According to DFT (r2SCAN), CaTi4S8 [C2/m] has a minimum titanium–sulfur bond distance d$_{min}$ of 2.40 Å and a minimum calcium–sulfur bond distance d$_{min}$ of 2.81 Å.

According to DFT (r2SCAN), Ca2AuGe3 [Fmmm] has a smallest germanium–germanium separation d$_{min}$ of 2.42 Å, a minimum gold–germanium bond distance d$_{min}$ of 2.47 Å, a minimum calcium–germanium bond distance d$_{min}$ of 3.25 Å and a minimum calcium–gold bond distance d$_{min}$ of 3.28 Å.

At the r2SCAN+rVV10 level, C8H14AgNO5S [P-1] shows a minimum oxygen–hydrogen bond distance d$_{min}$ of 0.97 Å, a minimum nitrogen–hydrogen bond distance d$_{min}$ of 1.02 Å, a minimum carbon–hydrogen bond distance d$_{min}$ of 1.09 Å, a smallest carbon–carbon separation d$_{min}$ of 1.39 Å, a minimum oxygen–sulfur bond distance d$_{min}$ of 1.46 Å and a minimum silver–nitrogen bond distance d$_{min}$ of 2.18 Å.

According to DFT (r2SCAN), AlNi$_{14}$Ge [P4/mmm] has a smallest nickel–nickel separation d$_{min}$ of 2.46 Å, a minimum nickel–aluminum bond distance d$_{min}$ of 2.48 Å and a minimum nickel–germanium bond distance d$_{min}$ of 2.48 Å.

According to DFT (r2SCAN), ThNa$_2$P$_2$ [P$\bar{3}$m1] has a minimum sodium–phosphorus bond distance d$_{min}$ of 2.84 Å and a minimum thorium–phosphorus bond distance d$_{min}$ of 2.95 Å.

At the DFT (r2SCAN) level, CePt [Cmcm] shows a minimum cerium–platinum bond distance d$_{min}$ of 2.99 Å.

According to DFT (r2SCAN), PtTi$_6$As$_2$ [P$\bar{6}$2m] has a minimum titanium–platinum bond distance d$_{min}$ of 2.52 Å and a minimum titanium–arsenic bond distance d$_{min}$ of 2.62 Å.

According to r2SCAN+U+rVV10, InMnCaBr$_5$ [C2/c] has a minimum manganese–bromine bond distance d$_{min}$ of 2.51 Å, a minimum calcium–bromine bond distance d$_{min}$ of 2.79 Å and a minimum indium–bromine bond distance d$_{min}$ of 3.10 Å.

According to DFT (r2SCAN), Os$_2$Y$_5$O$_{12}$ [C2/m] has a minimum osmium–oxygen bond distance d$_{min}$ of 1.96 Å and a minimum yttrium–oxygen bond distance d$_{min}$ of 2.20 Å.

At the DFT (r2SCAN) level, Mn$_{10}$MgN$_8$ [C2/m] shows a minimum manganese–nitrogen bond distance d$_{min}$ of 1.97 Å and a minimum magnesium–nitrogen bond distance d$_{min}$ of 2.12 Å.

At the DFT (r2SCAN) level, YAu7Zn5 [Imm2] shows a smallest zinc–zinc separation d$_{min}$ of 2.60 Å, a minimum gold–zinc bond distance d$_{min}$ of 2.62 Å and a minimum yttrium–gold bond distance d$_{min}$ of 3.02 Å.

According to DFT (r2SCAN), LaY2Cu6 [P6/mmm] has a smallest copper–copper separation d$_{min}$ of 2.39 Å, a minimum yttrium–copper bond distance d$_{min}$ of 3.04 Å and a minimum lanthanum–copper bond distance d$_{min}$ of 3.08 Å.

According to r2SCAN+rVV10, Ni$_2$TaTeSe$_2$ [P2$_1$/m] has a minimum nickel–selenium bond distance d$_{min}$ of 2.35 Å, a minimum nickel–tellurium bond distance d$_{min}$ of 2.50 Å and a minimum tantalum–selenium bond distance d$_{min}$ of 2.50 Å.

According to r2SCAN+U, Mn$_3$Zn$_2$LiO$_8$ [C2/m] has a minimum manganese–oxygen bond distance d$_{min}$ of 1.90 Å, a minimum zinc–oxygen bond distance d$_{min}$ of 1.94 Å and a minimum lithium–oxygen bond distance d$_{min}$ of 2.01 Å.

At the DFT (r2SCAN) level, Ra3CaPb2O6 [P-3m1] shows a minimum lead–oxygen bond distance d$_{min}$ of 2.15 Å, a minimum calcium–oxygen bond distance d$_{min}$ of 2.33 Å and a minimum radium–oxygen bond distance d$_{min}$ of 2.86 Å.

At the r2SCAN+rVV10 level, Ba2SrPbS4 [Imma] shows a minimum strontium–sulfur bond distance d$_{min}$ of 3.03 Å, a minimum lead–sulfur bond distance d$_{min}$ of 3.04 Å and a minimum barium–sulfur bond distance d$_{min}$ of 3.14 Å.